DFT results

ωB97M-V with measured sublimation enthalpies gives the reaction 3 [MoF5]2(g) → Mo(s) + 5 MoF6(g) (remark: this method missed its lab check) an enthalpy change of the reaction at 298 K of 3.06 eV. HSE06 on r²SCAN geometries predicts that an O atom (bonded to 3 In and 1 Zn; 3.45 Å from the defect) at an O vacancy holding one H (charge +1; as H on metal; the missing O was bonded to 2 In and 2 Zn; nearest metals Zn at 2.0 Å, In at 2.1 Å, In at 2.4 Å, Zn at 2.6 Å and Zn at 3.1 Å) in amorphous In-Ga-Zn oxide (In:Ga:Zn = 3:1:1) (remark: such values missed their lab check; a learned potential made the glass) has a ¹⁷O quadrupole coupling C_Q (eQV_zz/h) of 1.84 MHz. r²SCAN+rVV10//rev-vdW-DF2 gives loss of one H atom from adsorbed SiH₃F to the surface, forming SiH₂F* and H*, on Si-terminated TaSi₂(101̄2) (remark: the same calculation in rev-vdW-DF2 missed its lab check) an activation energy (Ea) relative to the adsorbed reactant state of 0.09 eV and a TS energy vs. gas-phase reactant of -1.03 eV. B2GP-PLYP-D3(BJ)//ωB97X-D3(BJ) predicts that the dissociation of an isolated AlClBr molecule into AlCl and Br⁻ upon capture of a free electron (remark: not checked against measurements) has a thermodynamic energy threshold E_thr at 0 K of -0.89 eV. r2SCAN predicts that tetragonal zirconium dioxide (ZrO₂) [P4₂/nmc, tetragonal] (tetragonal structure, in shear on (010) along [100], other stresses relaxed) has a frequency of the softest non-translational phonon mode in a small supercell under 7% shear strain (negative values denote imaginary modes) of 2.15 THz. rev-vdW-DF2//r²SCAN+rVV10 predicts that the reaction N-H* + SiH3(NSi2H6) → N-SiH2(NSi2H6)* + H2 (first ligand exchange) on β-Si₃N₄ (0001) surface with NH₂ and NH densities of 6.0 and 6.0 nm⁻², respectively (in-plane supercell area 1.50 nm²) (remark: not checked against measurements) has a ΔE_ads before reaction (negative if bound) of -0.40 eV, an energy of the separated products relative to the separated reactants of -0.72 eV, a reaction energy at the most stable site found, from separated reactants to separated products of -0.91 eV and a ΔE_rxn from the separated reactants to the adsorbed products, prior to desorption of -0.63 eV. harmonic transition-state theory on RPBE//rev-vdW-DF2 predicts that CO(ads) → C(ads) + O(ads) on Ir(111) has a log10 kf(200 °C) in s⁻¹ of -24.5, a log10 kf(300 °C) in s⁻¹ of -18.1, a log10 kf(400 °C) in s⁻¹ of -13.6, a log10 of the reverse reaction rate per site in s⁻¹ at unit coverages and 300 °C of -2.6 and a log10 of the reaction probability per gas-surface collision at 300 °C of -18.8. harmonic transition-state theory on r²SCAN+rVV10//rev-vdW-DF2 gives the elementary step cyclo[C(C)CCHCHCH]_ads → CHCHCHC(C)C_ads at the Ni/Si-terminated NiSi(111) surface (remark: the same calculation in rev-vdW-DF2 missed its lab check on barriers; the surface itself rearranges) a log10 kf(200 °C) in s⁻¹ of -6.8, a log10 kf(300 °C) in s⁻¹ of -3.3 and a log10 kf(400 °C) in s⁻¹ of -0.8. r2SCAN predicts that Ga on Ge's site next to interstitial H in diamond-cubic Ge [Fd-3m] (at the measured lattice, charge 0) has an atoms-in-molecules (AIM) charge of one germanium atom 2.4 Å from the defect's center of 0.23 e, an atoms-in-molecules (AIM) charge of one germanium atom 2.6 Å from the defect's center of -0.10 e, a mean Bader charge per atom for 2 Ge atoms lying 2.7 Å from the defect center of -0.11 e, a mean Bader charge per atom for 3 Ge atoms lying 3.8 Å from the defect center of 0.00 e, a mean Bader charge per atom for 4 Ge atoms lying 4.0 Å from the defect center of 0.01 e and an atoms-in-molecules (AIM) charge of one germanium atom 4.3 Å from the defect's center of -0.01 e. HSE06 on r²SCAN geometries gives a Ga atom (bonded to 4 O; 3.51 Å from the defect) at an O vacancy holding one H (charge +1; as H on metal; the missing O was bonded to 2 Ga and 2 Zn; nearest metals Ga at 1.9 Å, Zn at 2.0 Å, Zn at 2.3 Å, Ga at 2.4 Å and Ga at 3.2 Å) in amorphous gallium-zinc oxide (5:1 Ga:Zn) (remark: such values missed their lab check; a learned potential made the glass) a ⁷¹Ga QCC (C_Q) of 15.6 MHz. ωB97M-V/SMD//B3LYP-D4 predicts that H₃PO₄-promoted Si–N hydrolysis of the silicon nitride model cluster Si(NHSiH₃)(NH₂)₂-NHSiH₃ in water (3 added explicit waters, c(etchant) = 1 mol/L, along the associative path) (remark: this method missed its lab check) has a Gibbs energy change ΔG for forming the prereaction complex from the separated reactants at 25 °C of -13.9 kJ mol⁻¹, a relative Gibbs energy of TS1 (Si-O formation, 25 °C, separated reactants taken as zero) of 17.4 kJ mol⁻¹, a Gibbs free energy of the first intermediate (adduct) relative to the separated reactants at 25 °C of 1.4 kJ mol⁻¹, a relative Gibbs energy of TS2 (hydrogen transfer, 25 °C, separated reactants as zero) of 12.8 kJ mol⁻¹, a relative free energy at 25 °C of the adduct formed as the second intermediate, with the sum of the isolated reactants set to zero of 11.8 kJ mol⁻¹ and a ΔG(INT3, adduct) vs. separated reactants at 25 °C of -48.3 kJ mol⁻¹. r²SCAN+rVV10 predicts that a full inhibitor layer of butylphosphonic acid (bound by BuPO3H2 → PC4H10O3* + ½ H2) on clean Pt(111) (in-plane cell area 1.67 nm², areal density of 4.8 molecules/nm²) (remark: the full layer is bonded otherwise than a lone molecule) has a maximum gap diameter in the layer after loss of its most weakly bound molecule of 1.4 Å, a vdW surface coverage fraction of 1, a maximum pinhole diameter of 0.2 Å and an average adsorbate height above the surface (to the top atom of each molecule) of 7.8 Å. r2SCAN gives an O atom (bonded to 3 Ga; 3.57 Å from the defect) at an O vacancy holding one H (charge -1; as H on metal; the missing O was bonded to 2 In and 1 Ga; nearest metals Ga at 1.8 Å, In at 2.2 Å, In at 2.2 Å, Ga at 3.4 Å and In at 3.5 Å) in amorphous phase of In-Ga-Zn-O with 2:3:1 cation stoichiometry (remark: not checked against measurements; a learned potential made the glass; it may ionize in a larger cell; metals trap two of the electrons, and in HSE06 such forms are almost never as stable as charge +1; includes a lasting rearrangement of the glass; without the cell's charged background, about 0.2 eV higher per unit of positive charge; with the core hole its sign may differ) an initial-state O 1s core-level binding energy shift relative to the O average in the defect-free film of -0.17 eV and an initial-state O 1s core-level binding energy shift relative to the same atom in the defect-free structure of 0.04 eV. HSE06-D3(BJ)//r²SCAN+rVV10 predicts that the reaction O-H* + InMe3 → O-InMe2* + CH4 (InMe3 = trimethylindium) at a full inhibitor layer of (dimethylamino)trimethylsilane (bound by SiMe3(NMe2) + H* → SiC3H9* + C2H7N; 2.8 per nm²) on amorphous SiO2 with 4.1 OH per nm² (1.45 nm² cell) (remark: not checked against measurements; one patch of a glass that a learned potential made; the slab has a lower form) has an apparent barrier (transition state vs. separated reactants) of 0.82 eV, a transition-state energy relative to the adsorbed state of 1.43 eV, a change in transition-state energy on inhibition, inhibited minus uninhibited, most favourable site on each surface of 1.39 eV, a reaction energy with the products still adsorbed, referenced to the separated reactants of -0.66 eV and a reaction energy between isolated reactants and isolated products of -0.99 eV. RPBE//rev-vdW-DF2 predicts that Al(CH₃) + H → Al + CH₄ (all species adsorbed on Al-terminated RuAl(100)) (remark: this method puts whole depositions too far uphill) has a reaction energy E_rxn, non-interacting separate adsorbates of -0.46 eV. PBE0-D3(BJ)/SMD//B3LYP-D4 with no outer waters and a literature proton hydration energy gives the aqueous half-reaction [Cr(OH)(H2O)5]²⁺ + e⁻ ⇌ [Cr(OH)(H2O)4]⁺ + H2O (remark: the same calculation in ωB97M-V/SMD missed its lab check; the method's mean absolute error on like measurements is 0.38 V) a standard half-cell reduction potential versus SHE of -0.22 V. ωB97M-V//ωB97X-D3(BJ) gives the gas-phase dissociative electron attachment e⁻ + i-C3F7 → C3F6⁻ + F (parent molecule: heptafluoroisopropyl radical) (remark: not checked against measurements) a thermodynamic energy threshold E_thr at 0 K of 2.55 eV. r²SCAN+rVV10//rev-vdW-DF2 predicts that CH₃CCH on Al-terminated Al₃Ti(110) (remark: the same calculation in rev-vdW-DF2 missed its lab check) has a ΔE_ads (negative for stable adsorption) of -2.17 eV and a formation energy relative to CH₄(g) and H₂(g) of 3.14 eV. LAK ΔSCF on r²SCAN geometries gives an O atom (neighbours Ga at 1.85 Å (which has 4 O), Ga at 1.86 Å (4 O), In at 2.14 Å (5 O)) in amorphous InGaZnO₄ with a low mass density of 5.24 g cm⁻³ (defect-free quenched configuration #7) (remark: not checked against measurements; a learned potential made the glass) an O 1s core-level shift (CLS) from the mean O binding energy in the pristine film of 0.27 eV. HSE06 on r²SCAN+rVV10 geometries predicts that P21/c monoclinic HfO₂ with cation-site Y (6.25%) and anion-site F (3.12%) (zero pressure, one Hf₃₀Y₂O₆₂F₂ SQS) (remark: not checked against measurements) has a HOMO energy relative to the polar Pca2_1 phase, anion-aligned of 0.03 eV and a CBM position referenced to the CBM of the polar Pca21 phase, using anion alignment of -0.30 eV. r2SCAN predicts that an unsaturated bond on a Ga atom bonded to three N atoms, close to the interface of Si₃N₄ on the polar faces of Al₀.₂₅Ga₀.₇₅N (0.6 Å into the Al0.25Ga0.75N from interface 1, the metal face, (0001), of Al0.25Ga0.75N against Si3N4, total charge 0, reaction: Ga-H + HF → Ga-F + H2) (remark: one path at one site in one model; the bonds that change differ from those named; the start was held apart, and is no minimum; a doubtful saddle; no saddle lies above both ends; only H's modes are counted; not checked against measurements) has a zero-point energy of the transition state minus that of the reactant state, with hydrogen of 0.000 eV, a ΔZPE of the forward barrier for D of 0.000 eV, a ΔZPE of the reverse barrier with hydrogen of 0.013 eV, a zero-point shift of the backward barrier, ²H of 0.009 eV, a zero-point energy correction to the reaction energy, with hydrogen of -0.013 eV and a ZPE correction to ΔE_rxn with D in place of H of -0.009 eV. ωB97M-V//ωB97X-D3(BJ) gives the protonolysis reaction Al(CH₃)₃(g) + CH₃OH(g) → Al(CH₃O)(CH₃)₂(g) + CH₄(g) an enthalpy of reaction at 298 K of -145.6 kJ mol⁻¹, a reaction Gibbs free energy (T = 100 °C, p = 1 bar) of -138.1 kJ mol⁻¹, a reaction Gibbs free energy (T = 200 °C, p = 1 bar) of -136.0 kJ mol⁻¹, a reaction Gibbs free energy (T = 300 °C, p = 1 bar) of -133.7 kJ mol⁻¹ and a reaction Gibbs free energy (T = 400 °C, p = 1 bar) of -131.4 kJ mol⁻¹. ωB97M(2)//PBE0-D3(BJ) predicts that the gas-phase reaction Cu3Cl3 → 3 CuCl (remark: not checked against measurements) has a 298 K dissociation enthalpy of 585.4 kJ mol⁻¹. PBEsol + defect scattering theory predicts that P at a substitutional site (PCu) in cubic copper (Cu) [Fm3̄m, cubic] has a Δρ0/c in the dilute limit of 6.52 μΩ cm per at.%. optB88-vdW//rev-vdW-DF2 gives CH₃C(O)CHC(CH₂)O on the (111) surface of rhodium (remark: the same calculation in rev-vdW-DF2 missed its lab check) an E_form (ref. CH₄(g), H₂O(g), H₂(g)) of 4.22 eV. r²SCAN+rVV10 gives wurtzite BeO with Mg on 16.7% of the cation sites (stress-free, one quasi-random Be40Mg8O48 cell) (remark: not checked against measurements) a static dielectric constant perpendicular to c at fixed strain of 7.18, a static k value along c at fixed strain of 8.45, an ε∞,⊥ of 2.94 and an optical dielectric constant along the c-axis of 2.99. r²SCAN ΔSCF on r²SCAN+rVV10 geometries gives an N atom (in C6H18HfN3; bonded to 2 C and Hf) of the adsorbed product of the step Hf(NMe2)4 → Hf(NMe2)3* + NMe2* on clean TiN(100) surface (θ = 0.86 nm⁻²) (remark: its lab check passed, but had no case like this; the program warned about the relaxation's electronic state; the product may have lower forms) a ΔBE_initial(N 1s) vs. substrate peak of 0.59 eV. r²SCAN + Boltzmann transport gives Si-terminated (111) face of cubic fluorite-type NiSi₂ with an isolated Ta adatom in each surface cell ((Ni) subsurface layer 0.78 Å below the top layer as cut, in-plane cell area 151 Å²) (remark: this method missed its lab check on pure metals) a drift-momentum loss fraction 1 − p on electron scattering (specular = 0) of 0.638, a thickness-normalised excess resistivity Δρ·d for one surface of a thick film of 19.36 μΩ cm nm, a diffuse scattering cross-section per defect, σ_diff of 21.6 Å² and a Δ(ρt)/nd with nd in nm⁻² (clean surface as reference) of 6.54 μΩ cm nm. r²SCAN+rVV10 gives the reaction O-H* + Ru(EtCp)(dmpd) → O-Ru(dmpd)* + EtCpH (Ru(EtCp)(dmpd) = (2,4-dimethylpentadienyl)(ethylcyclopentadienyl)ruthenium) on amorphous Ta2O5 with 4.7 OH per nm² (1.27 nm² cell) (remark: not checked against measurements; one patch of a glass that a learned potential made; the slab has a lower form) a reaction energy with the products still adsorbed, referenced to the separated reactants of -0.79 eV, a reaction energy between isolated reactants and isolated products of 1.26 eV and an energy required to desorb the gaseous product of 2.04 eV. PBE0-D3(BJ)//ωB97X-D3(BJ) gives the gas-phase dissociation GaMe3(CO) → GaMe3 + CO (remark: not checked against measurements) a D_0 of 0.18 eV. ωB97M-V//ωB97X-D3(BJ) predicts that loss of OH from gas-phase GaF₂(OH)⁺ to form GaF₂⁺ (remark: not checked against measurements) has a 0 K dissociation energy of 1.56 eV. PBEsol on rescaled r²SCAN geometries (VASP) predicts that substitutional Ge on the Si site at the (5,3) triple Shockley stacking fault on the (0001) plane in hexagonal silicon carbide (SiC) [P6₃mc, hexagonal] (4H polytype, Zhdanov notation read towards the Si face, charge state 0) (remark: not checked against measurements) has a ΔE_seg = E(site nearest fault plane) − E(bulk hexagonal site) of 0.019 eV and a minimum segregation energy near the stacking fault (bulk h-site reference, negative for binding) of -0.001 eV.